Calculated properties

Sc5 Si3 (space group P6_3/mcm), Ti incorporated on the Sc sublattice (Ti(Sc)) (8-fold site), 1 of 30 replaced / GGA-PBEsol / density of states within about 0.4 eV of the Fermi energy 0.725 states/eV per atom
Ge1 Nb2 (space group I4/mcm), Zr incorporated on the Nb sublattice (Zr(Nb)), 1 of 16 replaced / GGA-PBEsol / substitution energy E_sub -0.54 eV
Cu1 O2 Sr1 (space group Cmcm), Ru incorporated on the Cu sublattice (Ru(Cu)), 1 of 8 replaced / GGA-PBEsol / density of states within about 0.4 eV of the Fermi energy 0.250 states/eV per atom / maximum local spin moment 1.536 Bohr magnetons
ScAuOSe (space group P21), neutral Se-on-Au antisite (2-fold site), 32-atom cell, from the pure elements / MS-B86bl (remark: doubtful: it includes the strain energy of another functional's geometry) / E_form 0.66 eV
Co2 Ni4 Pd1 (space group R3m) / EAM (force field) / bulk modulus 170 GPa
Pd2 Pu1 (space group Fd-3m) / SevenNet-0 (machine-learned potential) / Hill shear modulus 10.69 GPa / Hill Young's modulus E_H 30.79 GPa / elastic tensor component C11 89.42 GPa / elastic tensor component C12 83.62 GPa / elastic tensor component C44 23.50 GPa / frequency of the highest optical mode at Γ in the computed cell 198.2 cm^-1
MoMnGaC (space group P-3m1), Sn substituting for Ga, 1 in 8 / r²SCAN / substitution energy E_sub 0.94 eV
Ag2 La1 Y1 (space group Fm-3m) / r2SCAN+D3(BJ)-ATM / density of states within about 0.4 eV of the Fermi energy 0.836 states/eV per atom
Hf2 S10 Sn1 Ti2 (space group C2/m), sheet, 1 monolayer / r2SCAN+D3(BJ) / mean distance to the closest neighbouring atom 2.465 angstrom / z_max − z_min of the atomic positions 2.992 angstrom / cell length a 3.558 angstrom / b lattice parameter 30.97 angstrom
Ir1 Nb1 Zn1 (space group P-62m) / r²SCAN / density of states within about 0.4 eV of the Fermi energy 0.692 states/eV per atom
As2 Ba2 Mg1 (space group Cmc2_1), Cs incorporated on the Ba sublattice (Cs(Ba)) (7-fold site), 1 of 12 replaced / TASK / calculated widest DOS gap near the Fermi level E_F 2.018 eV / calculated energy gap between occupied and unoccupied states 0.000 eV
VPt3 (space group Pm-3m), Mg substituting for Pt, 1 in 24 / HSE / density of states within about 0.4 eV of the Fermi energy 0.406 states/eV per atom / spin polarisation near the Fermi level 26.80 % / total spin moment m_s of the cell 12.6 Bohr magnetons / maximum local spin moment 1.907 Bohr magnetons
Al6 Ir1 Rh5 (space group C2/m), Zn incorporated on the Al sublattice (Zn(Al)) (next to 2 Ir and 6 Rh), 1 of 18 replaced / r²SCAN / cell length a 4.216 angstrom / b lattice parameter 12.65 angstrom / c 5.958 angstrom / mean distance between the dopant and its 8 nearest neighbours 2.604 angstrom / relative change in volume per atom -0.030 %
Al5 Cd1 Co6 Si3 (space group P31m), dopants far apart / OFR2 / density of states within about 0.4 eV of the Fermi energy 0.623 states/eV per atom
Bi1 Ca4 I1 Te2 (space group I4/mmm) / GGA-PBEsol / formation enthalpy -1.45 eV/atom
AlPSiS, neutral Si vacancy in a sheet, 48-atom cell / r²SCAN / total spin moment m_s of the cell 2 Bohr magnetons / maximum local spin moment 0.199 Bohr magnetons